Computed values

ordered VSnS1.5Se2.5 (Cm), two-dimensional (2D) nanosheet, 2-layer slab; r²SCAN+D3(BJ) (remark: doubtful); work function: 6.0 eV
BaB2HfO6 (R-3); DD-RSH-CAM; computed largest energy gap near the Fermi level: 8.531 eV; computed HOMO-LUMO energy gap ΔEHL: 8.531 eV
Na5CuO2Te (P4/mmm), I at the Te position (I_{Te}), 1 in every 4 substituted; DFT (PBEsol); total spin moment per cell: 0.926 μ_B; maximum local spin moment: 0.024 μ_B
2H-CuAlO2, Zn at the Cu position (Zn_{Cu}), 1 in every 8 substituted; HSE06 hybrid DFT; computed largest energy gap near the Fermi level: 1.461 eV; computed HOMO-LUMO energy gap ΔEHL: 0.412 eV; total spin moment per cell: 1 μ_B; maximum local spin moment: 0.197 μ_B